DFT results

HSE06 run on RbBrF (I4/mmm, #139) finished: bulk elastic modulus = 19 GPa
PBEsol run on LiBa2AgP2 (P-6m2) finished: Debye temperature from elastic wave velocities = 293.8 K
HSE06 run on K2AgNiBr6 (R-3, #148), (10-10) facet, slab thickness = 4.2 Å finished: electron affinity χ = 6.71 eV
PBEsol run on ordered Sb2S0.5Te2.5, substitutional phosphorus impurity at the tellurium site (PTe) (site 3 of 3) in a sheet, substituted fraction x = 1/10 (remark: doubtful) finished: net magnetic moment of the simulation cell (spin only) = 0.296 Bohr magnetons, largest on-site spin moment = 0.060 Bohr magnetons
vdW-DF2 run on ordered Ba0.5Sr0.5AuSn (Imm2, #44) (remark: doubtful: it includes the strain energy of another functional's geometry) finished: heat of formation = -0.63 eV atom⁻¹
PET-MAD-S 1.6+D3(BJ) (machine-learned potential) run on ordered InSe0.75S0.25 (Pm, #6), isolated sheet, 1 layer thick finished: cleavage energy = 0.30 J m⁻²
PBEsol run on WMo4S4Se6, As substituting for S (site 4 of 4) in a sheet, 12.5% As (remark: doubtful) finished: work function Φ = 5.63 eV
MS-B86bl run on AgCd2TlS4 (I-42m) finished: calculated width of the largest electronic gap close to E_F = 0.799 eV, calculated gap between the highest occupied and lowest unoccupied levels = 0.463 eV
optB88-vdW run on Sc3Rh2In4 (P-6), Cd substituting for In (12-fold site), 1 in 12 finished: density of electronic states g(E) within roughly 0.4 eV on either side of the Fermi level = 0.575 states/eV per atom
WC run on niobium tetratelluride (NbTe4) (C2/c, #15), substitutional lutetium impurity at the niobium site (LuNb), substituted fraction x = 1/6 finished: calculated gap between the highest occupied and lowest unoccupied levels = 0.000 eV
LDA run on Sr4Sn2Bi5 (P2/m, #10), (100) facet, slab thickness = 16.0 Å finished: work function Φ = 4.24 eV
PBEsol run on wolframite-type scandium tantalate, substitutional germanium impurity at the scandium site (GeSc), substituted fraction x = 1/4 finished: calculated width of the largest electronic gap close to E_F = 2.745 eV, calculated gap between the highest occupied and lowest unoccupied levels = 0.000 eV